DFT results

HSEsol run on CdGeBr2Cl4, 2D sheet (remark: doubtful: it includes the strain energy of another functional's geometry) finished: mixing energy relative to isostructural CdGeBr6 and CdGeCl6 sheets = 2.285 meV per atom